DFT results

Compound, Case, Functional, Highest harmonic wavenumber [cm-1]
[Mg(C6H6O7)(H2O)3] dissolved in water, "octahedral, singlet, ligand bound by 1 alcohol OH and 2 carboxyl O, protonated at carboxyl O and coordinated alcohol O; ligand, in any protonation state: citrate", B3LYP-D4/C-PCM with no outer waters, 3837
aqueous [Ce(HSO4)(H2O)8]³⁺, "tricapped trigonal prismatic, singlet, ligand bound by 1 sulfuryl O, protonated at sulfuryl O; ligand, in any protonation state: sulfate", B3LYP-D4/C-PCM with no outer waters, 3820